DFT results

Crystal, Method, Shortest distance across the interface [angstrom], Dipole-induced potential shift at the interface [eV]
PrMg(110) (Pm-3m)/Zn2V2O7(021) (C2/m) stack, r2SCAN+rVV10, 2.03, -2.30